| crystal | symmetry | case | method | remark | result |
|---|---|---|---|---|---|
| InGaAlP3 | Cm, no. 8 | Cm order with 57% unlike pairs | PBE+D3(BJ) | doubtful: it includes the strain energy of another functional's geometry | energy relative to the Cm order with 71% unlike pairs 11.70 meV/atom |
| Ga4Sb3As | P-43m, no. 215 | on the lattice of Ga4Sb3P | r²SCAN | - | mean distance to the nearest neighbour 2.536 Å; mean distance from the As site to its 4 nearest neighbours 2.488 Å |